According to SevenNet-0 (machine-learned potential), Li4Sn2S5O (Cm) has a min. optical phonon freq. at Γ (imag. as negative) of 56.18 cm-1.
At the r²SCAN+D3(BJ) level, C10H6B2F4N4 (C2/m) (at 4 GPa) shows a min. optical phonon freq. at Γ (imag. as negative) of 98.20 cm-1.
At the EAM (force field) level, TiPt7 (Fm-3m) shows a min. optical phonon freq. at Γ (imag. as negative) of 65.06 cm-1.
According to LDA, MgIrRhAl (F-43m) has a min. optical phonon freq. at Γ (imag. as negative) of 179.4 cm-1.
At the MACE-MPA-0 (machine-learned potential) level, nickel orthotitanate (Fd-3m) shows a min. optical phonon freq. at Γ (imag. as negative) of 148.3 cm-1.
At the PET-OMAD-S+D3(BJ) (machine-learned potential) level, Bi4Te3S3 (Cm) shows a min. optical phonon freq. at Γ (imag. as negative) of 32.60 cm-1.
According to PET-OMat-S (machine-learned potential), FeAu2Ga (Fm-3m) (remark: not the ground state) has a min. optical phonon freq. at Γ (imag. as negative) of 81.37 cm-1.
At the SevenNet-l3i5 (machine-learned potential) level, LiLaAu2Zn2 (C2/m) shows a min. optical phonon freq. at Γ (imag. as negative) of 42.29 cm-1.
At the PET-OMat-S (machine-learned potential) level, Mn8V3CrIr4 (Pm-3m) shows a min. optical phonon freq. at Γ (imag. as negative) of 76.19 cm-1.
According to PBEsol, a freestanding sheet of GeSeTe (strained -1% along both in-plane axes) has a min. optical phonon freq. at Γ (imag. as negative) of 74.09 cm-1.
At the r²SCAN+D3(BJ) level, C6H14O5 (C2) (pressure: 1.5 GPa) shows a min. optical phonon freq. at Γ (imag. as negative) of 73.44 cm-1.
According to PBEsol, HfZr4Hg (P4/mmm) has a min. optical phonon freq. at Γ (imag. as negative) of 44.92 cm-1.
According to MACE-MPA-0 (machine-learned potential), Y3As2 (R-3m) has a min. optical phonon freq. at Γ (imag. as negative) of 75.36 cm-1.
At the r2SCAN level, Nb4Co3Ni (Amm2) shows a min. optical phonon freq. at Γ (imag. as negative) of -42.68 cm-1.
At the SevenNet-0 (machine-learned potential) level, SrAgAsS4 (I-4) shows a min. optical phonon freq. at Γ (imag. as negative) of 19.23 cm-1.
At the PBEsol level, Ti6CrCo5 (Cmmm) shows a min. optical phonon freq. at Γ (imag. as negative) of 142.3 cm-1.
At the PBEsol level, InGa2BSb4 (R3m) shows a min. optical phonon freq. at Γ (imag. as negative) of 29.62 cm-1.
At the LDA level, calcium carbide (P-1) shows a min. optical phonon freq. at Γ (imag. as negative) of 261.6 cm-1.
According to MACE-MPA-0 (machine-learned potential), BaNd2O4 (Cmcm) has a min. optical phonon freq. at Γ (imag. as negative) of 31.60 cm-1.
At the PET-OMat-S (machine-learned potential) level, CaV2In4 (I4/mmm) (remark: not the ground state) shows a min. optical phonon freq. at Γ (imag. as negative) of 57.34 cm-1.
According to PBEsol, Ag3Cu3Ga2 (Pmmm) has a min. optical phonon freq. at Γ (imag. as negative) of 58.27 cm-1.
At the MACE-MPA-0 (machine-learned potential) level, IrCo2NiAl4 (R-3m) shows a min. optical phonon freq. at Γ (imag. as negative) of 111.5 cm-1.
At the PET-OMat-S (machine-learned potential) level, Rh7Si (Fm-3m) shows a min. optical phonon freq. at Γ (imag. as negative) of 28.60 cm-1.
At the HSE06 level, TiSe (P63/mmc) (on the lattice of TiPo) shows a min. optical phonon freq. at Γ (imag. as negative) of 57.17 cm-1.